Within hybrid DFT (HSE06), a substitutional In atom complexed with a substitutional Te atom in silicon (Si) (charge 0, spin 1/2, about C3v symmetry, nucleus: Si with 4 Si at 2.35 to 2.36 Å, 3.63 Å from the atom with the most spin, mean of 6 alike) (remark: the cell is far too small for this state) is found to have a site spin magnetisation (Voronoi-cell integration) of 0.012 electrons, a local s-channel spin population (PAW-sphere projection) of 0.001 electrons and a d-orbital spin population in the atom's PAW sphere of 0.001 electrons.

Within PBEsol on HSE06 geometries, Ca incorporated on the Hf sublattice complexed with N incorporated on the O sublattice in monoclinic hafnium oxide (charge +1, spin 1, on the O site with 3 Hf at a mean 2.08 Å, about C1 symmetry, nucleus: Hf with 6 O at 2.04 to 2.20 Å and 1 N at 2.30 Å, 2.3 Å from the atom with the most spin) is found to have a site spin magnetisation (Voronoi-cell integration) of 0.021 electrons.

P incorporated on the Si sublattice complexed with a F interstitial defect in 4H-silicon carbide (space group P63mc, No. 186) (4H polytype, charge +1, spin 1/2, on the quasi-cubic site of Si, about C1 symmetry, nucleus: C with 1 P at 1.80 Å and 3 Si at 1.89 to 1.93 Å, 2.65 Å from the atom with the most spin) was studied in r2SCAN on HSE06 geometries (remark: this charge is never the stable one), where its site spin magnetisation (Voronoi-cell integration) equals 0.024 electrons.